When the protonolysis reaction ReF6(g) + N2H4(g) → Re(NH2NH)F5(g) + HF(g) is calculated with ωB97X-D3(BJ) (remark: spin-contaminated), the Re-N distance (new bond in the first product) is 2.01 Å, the Re-N Mayer bond order (new bond in the first product) is 0.96 and the Hirshfeld charge on the Re in the first product is 0.72 e.